Crystal	Case	Functional	Density of states within about 0.2 eV of the Fermi energy [states/eV per atom]
β-WP2	+6.75% shear strain between [010] and [100]	rVV10	0.183